LDA gives co-substituted antipolar Pbca-Hf0.5Zr0.5O2 with Al at a cation fraction of 6.25% and F at an anion fraction of 3.12% (zero pressure, one Hf15Zr15Al2O62F2 SQS) (remark: not checked against measurements) a short lattice constant of the pseudocubic cell of 4.956 Å, an intermediate pseudocubic lattice parameter of 5.009 Å and a longest cell edge in the pseudocubic setting of 5.160 Å.
r²SCAN on r²SCAN+rVV10 geometries gives an N atom (in C11H22HfN3; bonded to 2 C and Hf) of reacted HfCp(NMe2)3 (split into C11H22HfN3 (on N and Si) and H (on N)) on bare β-Si3N4(0001) (coverage 0.67 per nm²) (remark: the surface is metastable, as it has a lower form; other products may be lower) an initial-state Bader charge of N (no core hole) of -1.25 e, a QTAIM charge of N in the presence of the core hole, including the hole's charge of -1.18 e and an adsorbate's uptake of Bader electrons in response to core ionisation (overstates the charge transfer) of 0.19.
collision-limit rate theory on ωB97M-V//ωB97X-D3(BJ) gives the gas-phase abstraction SiH(N(CH3)2)3 + Br → SiH(N(CH2)(CH3))(N(CH3)2)2 + HBr (remark: no saddle was found, and the real rate may be far lower) a log10 of an upper limit on the reaction probability per collision at 100 °C in the high-pressure limit of -1.0, a log10 of an upper limit on the reaction probability per collision at 200 °C in the high-pressure limit of -0.5, a log10 of an upper limit on the reaction probability per collision at 300 °C in the high-pressure limit of -0.2 and a log10 of an upper limit on the reaction probability per collision at 400 °C in the high-pressure limit of -0.1.
HSE06 on r²SCAN geometries predicts that rhodium interstitial in amorphous AlN (averaged over cells with only the lowest-energy site of each counted) (remark: not checked against measurements; a learned potential made the glass; charge or spin leaves the guest in some cells) has a transition level ε(+2/+1) measured from the VBM of 0.64 eV.
r²SCAN+rVV10 with HSE06 band edges predicts that Hf on Ge's site in Ge4SeS3 [P-1] (an ordered alloy, on the 2i site with 3 S neighbours at a mean 2.44 Å) (remark: a further charge may be stable) has a highest thermodynamically stable charge state of 2 e and a lowest stable charge state of 0.00 e.
HSE06 ΔSCF on r²SCAN+rVV10 geometries predicts that an F atom (in F5W; bonded to W; accepting an H bond from O; one of 4 alike) of the adsorbed product of the step O-H* + WF6 → O-WF5* + HF on (010) β-Ga2O3 hydroxylated to 5.8 bridging and 5.8 terminal OH/nm² (at a coverage of 0.73/nm²) (remark: not checked against measurements; the product may have lower forms) has a F 1s BE shift (reference: F attached to W in WF6 vapor) of -2.37 eV.
ωB97X-D3(BJ) gives gaseous RuH(iPr-amd)(CO)2⁻ (doublet, anion of: dicarbonyl(N,N'-diisopropylacetamidinato)hydridoruthenium) a largest C–Ru–H bond angle of 88 deg, a narrowest C–Ru–N angle of 105 deg, a largest C–Ru–N bond angle of 156 deg, a narrowest H–Ru–N angle of 100 deg, a largest H–Ru–N bond angle of 158 deg and a θ(N–Ru–N) of 60 deg.
rev-vdW-DF2 gives Au_6 on hydroxylated monoclinic HfO2(-111) (2.3 terminal, 2.3 bridging OH per nm²) (no chemical reaction with the support) (remark: the same calculation in r2SCAN+rVV10 missed its lab check; rests on an intact structure that is metastable against reacting with the surface; the flat form isn't level) an energy of the non-flat (heaped or upright) geometry referenced to the flat-lying geometry of 0.02 eV.
DD-PBE0 on HSE06 geometries predicts that N_O–N_O in InGaZnO4 [P2/m] (Ga and Zn ordered in rows, charge +1, spin 1/2, on the O site with 2 Ga and 2 Zn at a mean 1.99 Å and the O site with 2 Ga and 2 Zn at a mean 1.99 Å, about C2h symmetry, nucleus: O with 2 Ga at 1.87 to 1.93 Å and 2 Zn at 1.98 to 2.25 Å, 2.83 Å from the atom with the most spin, mean of 4 alike) has an isotropic ¹⁷O HFCC of 2.36 MHz, an anisotropic ¹⁷O hyperfine coupling constant b (A∥ = a + 2b) of -1.68 MHz, a ¹⁷O NQCC of -4.20 MHz and a spin density integrated over the atom's Voronoi cell of 0.007 electrons.
LAK on r²SCAN geometries predicts that a Ga atom (bonded to 4 O; 3.48 Å from the defect) at an O vacancy (charge 0; the missing O was bonded to 2 Ga and 1 Zn; nearest metals Ga at 1.2 Å, Ga at 1.7 Å, Zn at 2.7 Å, Ga at 3.1 Å and Zn at 3.3 Å) in non-crystalline Ga-Zn oxide of metal composition Ga:Zn = 1:1 (remark: such values missed their lab check; a learned potential made the glass) has a nuclear quadrupole coupling constant C_Q of ⁷¹Ga of 14.4 MHz.
RPBE//rev-vdW-DF2 gives CN adsorbed on the η2-phase CuAl (001) surface, Al/Cu-terminated, in the b < c < a cell setting (A = 1.23 nm²) (remark: not checked against measurements; lies above a mixture of thinner and denser layers in rev-vdW-DF2) an adsorbate formation energy, averaged over all adsorbates at 4.9/nm², with respect to CH4(g), NH3(g) and H2(g) of 2.64 eV.
r2SCAN gives a Zn atom (bonded to 4 O; 2.77 Å from the defect) at interstitial H (charge -1; as H on metal; nearest metals Zn at 1.7 Å, Zn at 1.9 Å, Zn at 2.5 Å, Zn at 2.8 Å and Zn at 3.1 Å) in amorphous In-Ga-Zn oxide (In:Ga:Zn = 2:1:3) (remark: such values missed their lab check; a learned potential made the glass; usually not the lowest form at this charge; includes a lasting rearrangement of the glass) a ⁶⁷Zn NQCC (C_Q) of -21.5 MHz and an electric-field-gradient (EFG) asymmetry η of 0.86.
HSE06 predicts that a Ga_Al center in ordered AlSb0.125As0.875 [F-43m] (ordered alloy, 16e site, first shell of 3 As and 1 Sb atoms, mean neighbour distance 2.49 Å) has a nearest-neighbour Ga–As distance, charge state 0 of 2.46 Å and an off-center displacement of Ga (charge state 0) of 0.01 Å.
rev-vdW-DF2 predicts that the band of the antisymmetric C-H stretch of CH2 bonded to two C (one mode per cell) at the reacting site after the step Ru(chd)(CO)3 → Ru(chd)(CO)2* + CO (chd = 1,3-cyclohexadiene) on hydroxylated α-Al2O3(0001) surface with 15.3 bridging OH groups per nm² (simulation cell of 1.4 nm²) (remark: such values missed their lab check in r2SCAN+rVV10; the product may have lower forms) has a band position (harmonic approximation) of 2978 cm-1.
PBEsol predicts that amorphous-phase Ti45Al30N25 (melt-and-quench method) (remark: a learned potential made the glass) has a typical nearest-neighbour N–N separation of 2.75 Å, a N-to-closest-Al separation (typ.) of 2.71 Å, a N-to-closest-Ti separation (typ.) of 1.99 Å, a typical nearest-neighbour Al–Al separation of 2.61 Å, an Al-to-closest-Ti separation (typ.) of 2.69 Å and a typical nearest-neighbour Ti–Ti separation of 2.76 Å.
rev-vdW-DF2 predicts that surface SiH3N(CH3)2 splitting into N(CH3)2 and SiH3, all adsorbed, on Co/Si-terminated CoSi(100) precovered with 3.4 CH2CHCH2 per nm² (A = 1.17 nm²) (remark: this method missed its lab check on clean surfaces' barriers; the layer rearranges into a higher form than its reference, and a lower one may exist; only an estimate, as no saddle converged) has an ETS − E(gas-phase reactant) of 0.63 eV and a transition-state energy relative to that on the clean surface, both referenced to the gas phase of 1.66 eV.